Simulation summary

Ta<sub>2</sub>CrC<sub>3</sub> [Immm], +2% biaxial strain in the (001) plane, other dimensions held
functional: DFT (PBEsol)
average distance from each atom to its closest neighbor: 2.174 Å
shortest Ta–neighbor distance in the first coordination shell: 2.185 Å
largest Ta–ligand distance in the first coordination shell: 2.242 Å

Ti<sub>3</sub>Hf<sub>2</sub>CrN<sub>6</sub> [P-6], on the lattice of Ti3CrMo2N6
functional: DFT (PBEsol)
remark: doubtful
average distance from each atom to its closest neighbor: 1.985 Å
average distance from the Hf site to its 6 nearest neighbors: 2.130 Å